Calculated properties

## monoclinic LaN₂ (111) surface (C2/c)
r²SCAN results
WF: 2.6 eV